crystal & system & functional & remark & result \\
\hline
gaseous Pd(O2CH) & name: (formato)palladium & CCSD(T)//ωB97X-D3(BJ) & not checked against measurements & IP_vert 9.60 eV; adiabatic electron affinity (rearranged anion) 1.55 eV; vertical detachment energy of the isomerized anion 2.16 eV \\
gaseous SnMe2(SiH3) & name: dimethyl(silyl)tin & PBE0-D3(BJ)//ωB97X-D3(BJ) & not checked against measurements & IP_vert 7.22 eV; ionization energy (adiabatic) 6.42 eV; vertical electron affinity 1.11 eV; electron affinity (adiabatic) 1.83 eV; anion vertical detachment energy 2.30 eV \\
gaseous GeH2(py) & name: dihydrido(pyridine)germanium & PBE0-D3(BJ)//ωB97X-D3(BJ) & not checked against measurements & IP_vert 7.40 eV; ionization energy (adiabatic) 6.69 eV; vertical electron affinity 0.33 eV; electron affinity (adiabatic) 0.70 eV; anion vertical detachment energy 0.91 eV \\
gaseous Al(vinyl) & name: vinylaluminium & PBE0-D3(BJ)//ωB97X-D3(BJ) & not checked against measurements & IP_vert 7.81 eV; ionization energy (adiabatic) 7.69 eV \\
gaseous Ru(dmbd) & name: (2,3-dimethylbutadiene)ruthenium & CCSD(T)//ωB97X-D3(BJ) & not checked against measurements & IP_vert 6.33 eV; ionization energy (adiabatic) 6.21 eV; vertical electron affinity 0.43 eV; electron affinity (adiabatic) 0.47 eV; anion vertical detachment energy 0.45 eV \\
gaseous TaH2F3 & name: trifluorodihydridotantalum & CCSD(T)//ωB97X-D3(BJ) & not checked against measurements & IP_vert 11.94 eV; adiabatic ionization energy (rearranged cation) 9.00 eV; vertical electron affinity 0.54 eV; electron affinity (adiabatic) 1.38 eV; anion vertical detachment energy 2.31 eV \\
gaseous GaHF2 & name: difluorohydridogallium & CCSD(T)//ωB97X-D3(BJ) & - & IP_vert 13.54 eV \\
gaseous BH3(AsH3) & name: (arsine)trihydridoboron & ωB97M-V//ωB97X-D3(BJ) & not checked against measurements & IP_vert 11.11 eV; ionization energy (adiabatic) 9.53 eV; AEA to a weakly bound anionic complex of fragments 0.45 eV; vertical detachment energy (VDE) of the anion as a loosely bound fragment complex 2.68 eV \\
gaseous Hf(NMe2) & name: (dimethylamido)hafnium & CCSD(T)//ωB97X-D3(BJ) & not checked against measurements; spin-contaminated & IP_vert 6.02 eV; ionization energy (adiabatic) 5.93 eV \\
gaseous RuO4 & name: ruthenium tetroxide & ωB97M-V//ωB97X-D3(BJ) & the double hybrid and the other functionals disagree; may be wrong, to judge by measurements; spin-contaminated & IP_vert 12.54 eV \\
gaseous ZnCl2(NMe3) & name: dichloro(trimethylamine)zinc & ωB97M-V//ωB97X-D3(BJ) & not checked against measurements & IP_vert 10.19 eV; adiabatic IP (cation fragments into a weakly bound complex) 8.49 eV; electron affinity (adiabatic) 0.45 eV; anion vertical detachment energy 1.62 eV \\
gaseous Si(OH)2(OMe) & name: dihydroxo(methoxo)silicon & PBE0-D3(BJ)//ωB97X-D3(BJ) & not checked against measurements & IP_vert 8.04 eV; ionization energy (adiabatic) 6.57 eV; vertical electron affinity 0.50 eV; electron affinity (adiabatic) 1.24 eV; anion vertical detachment energy 2.06 eV \\
gaseous Ag(N2) & name: (dinitrogen)silver & ωB97M-V//ωB97X-D3(BJ) & not checked against measurements & IP_vert 7.15 eV; ionization energy (adiabatic) 6.70 eV; vertical electron affinity 1.06 eV; electron affinity (adiabatic) 1.12 eV; anion vertical detachment energy 1.12 eV \\
gaseous WF3Cl3 & name: trichlorotrifluorotungsten & PBE0-D3(BJ)//ωB97X-D3(BJ) & not checked against measurements & IP_vert 11.51 eV; ionization energy (adiabatic) 10.68 eV; vertical electron affinity 3.58 eV; electron affinity (adiabatic) 3.83 eV; anion vertical detachment energy 4.12 eV \\
gaseous Nb(OEt)3 & name: triethoxoniobium & B2GP-PLYP-D3(BJ)//ωB97X-D3(BJ) & not checked against measurements & IP_vert 5.52 eV; ionization energy (adiabatic) 5.43 eV \\
gaseous XeF & name: xenon monofluoride & CCSD(T)//ωB97X-D3(BJ) & not checked against measurements & IP_vert 11.52 eV; ionization energy (adiabatic) 10.26 eV; vertical electron affinity 3.09 eV; AEA to a weakly bound anionic complex of fragments 3.49 eV; vertical detachment energy (VDE) of the anion as a loosely bound fragment complex 3.57 eV \\